Computed values

surface reaction MoO$_2$Br$_2$_ads → MoOBr$_2$_ads + O_ads on Mo(110) with 8.0 × 10¹⁴ cm⁻² of preadsorbed O, slab area 1.12 × 10⁻¹⁴ cm² per cell by harmonic transition-state theory on rev-vdW-DF2 (remark: this method missed its lab check on clean surfaces' barriers; the barrier may be far too high, as the path may not begin at the reactant's lowest pose; the saddle has no imaginary mode on a rigid slab; the layer rearranges into a higher form than its reference, and a lower one may exist) → common logarithm of the rate constant of the back reaction in s⁻¹ per site, at 300 °C and unit coverages 8.4, log10 γ (reaction probability per gas-phase collision with the surface, no blocking by the layer, 300 °C) 0.0
SiH$_2$Cl$_2$* → SiH$_2$Cl* + Cl* on Si-terminated C54-TiSi$_2$(111) with preadsorbed N(CH$_3$)$_2$ at 3.7 nm⁻², slab area 1.36 × 10⁻¹⁴ cm² per cell by harmonic transition-state theory on r²SCAN+rVV10//rev-vdW-DF2 (remark: the same calculation in rev-vdW-DF2 missed its lab check on clean surfaces' barriers; the layer rearranges into a higher form than its reference, and a lower one may exist) → common logarithm of the rate constant of the back reaction in s⁻¹ per site, at 300 °C and unit coverages 2.9, log10 γ (reaction probability per gas-phase collision with the surface, no blocking by the layer, 300 °C) -11.0